Computed values

Task: estimate the r2SCAN+U result for SrCa2CuF8 in P-1, triclinic.
Answer: average QTAIM atomic volume of Sr 15.7 Å3, average QTAIM atomic volume of Ca 11.6 Å3, average QTAIM atomic volume of Cu 10.5 Å3 and average QTAIM atomic volume of F 14.5 Å3

Q: What does r2SCAN+U give for Li3Cr2(PO4)2F2 in P-1, triclinic?
A: The average QTAIM atomic volume of Li is 3.0 Å3, the average QTAIM atomic volume of Cr is 8.9 Å3, the average QTAIM atomic volume of P is 2.8 Å3, the average QTAIM atomic volume of O is 15.3 Å3 and the average QTAIM atomic volume of F is 12.9 Å3.